Calculated properties

Compound & Space group & Case & Theory & Remark & Conduction-band effective mass [m_e] & experiment \\
\hline
monoclinic AlNbO4 & - & +1.5% shear strain between [100] and [010] & hybrid DFT (HSE06) & doubtful & 1.28 & - \\
Na4ZnSb2 & R-3m & - & DFT (r2SCAN) & - & 0.19 & - \\
Na2NiO2 & Immm & - & DFT (PBEsol) & - & 1.15 & - \\
MgGa2Se4 & P-42m & on the lattice of MgIn2Se4 & DFT (PBEsol) & - & 0.13 & - \\
MgAg2SnSe4 & I-42m & - & DFT (r2SCAN) & - & 0.10 & - \\
In4SiO8 & C2/m & at 4 GPa & mBJ & - & 0.33 & - \\
Hf3TeSeS4 & - & 2D form & DFT (PBEsol) & doubtful & 0.36 & - \\
AgCuCdSiTe4 & I-4 & - & mTASK & - & 0.14 & - \\
ordered W0.5Mo0.5Se0.25Te1.75 & P3m1 & +2% uniaxial strain along [1-100] & GLLB-SC & - & 0.68 & - \\
C6F4I2 & P21/c & - & r2SCAN+D3(BJ) & - & 0.78 & - \\
O1-NiO2 & P-3m1 & - & optB88-vdW & doubtful: it relaxed to a cell whose proportions differ from the given one's by over 8% & 0.77 & - \\
Al4As3Sb & R3m & - & DFT (PBEsol) & - & 0.32 & - \\
CsRb2AsO4 & I-42m & - & revTPSS & - & 0.42 & - \\
SrMgO4 & C2 & +1.5% biaxial strain in the (100) plane & mBJ & doubtful & 2.03 & - \\
C3H9ClSi & P21/m & at 1.5 GPa & rVV10 & - & 0.56 & - \\
C14H12O8S4 & P-1 & - & rVV10 & doubtful & 3.22 & - \\
Pb3CdS2Se2 & R3m & -0.75% biaxial strain in the (11-20) plane & TASK & doubtful & 0.27 & - \\
C6Cl2P2S4 & P21/c & - & r2SCAN+D3(BJ) & doubtful: the gap is so narrow that the bands may be inverted & 1.47 & - \\
C7H4NiO2S7 & C2/c & at 1 GPa & TASK & doubtful & 5.30 & - \\
CaPb2Hf3O9 & Cmmm & at 4.5 GPa & vdW-DF-cx & - & 0.56 & - \\
CsAsF4 & C2 & - & DFT (PBEsol) & - & 1.51 & - \\
MnC18N5H16O4 & P-1 & +3% uniaxial strain along [001] & r2SCAN+rVV10 & doubtful & 2.80 & - \\
InTaO4 & Cmcm & - & AM05 & - & 0.62 & - \\
ordered CsHgBrI1.5Cl0.5 & Pm & - & DFT-LDA & - & 0.38 & - \\
BaTiS4 & C2/c & - & hybrid DFT (HSE06) & doubtful & 2.12 & - \\
CdAs2 & I4122 & -1.6% biaxial strain in the (100) plane & DFT (PBEsol) & doubtful: the gap is so narrow that the bands may be inverted & 0.09 & unstrained CdAs2 (I4122): electron mass = 0.2 m_e \\
K2TeCl4I2 & I4/mmm & - & DFT-LDA & - & 0.33 & - \\
InGa6As7 & R3 & on the lattice of InGa6P7 & HISS & - & 0.33 & - \\
Cu2ZnGeS2Te2 & C2 & - & HLE17 & - & 0.14 & - \\
Cl & Pbca & - & rVV10 & doubtful: it relaxed to a cell whose proportions differ from the given one's by over 8% & 1.37 & - \\
ordered Mg0.2Zn0.8Se0.4Te0.6 & R3m & +2% uniaxial strain along [11-20], other dimensions held & DFT (PBEsol) & - & 0.09 & - \\
C14H24Pb2 & C2/m & - & rVV10 & - & 1.00 & - \\